orthorhombic CdMgSSe in Pmm2, -0.5% uniaxial strain along [010] by HSE06@PBE -> calculated band gap Eg 2.57 eV